Simulation summary

TiNiSi4 (space group C2/m), neutral Ni-on-Ti antisite, 36-atom cell, from the pure elements | PBEsol | formation energy: 1.94 eV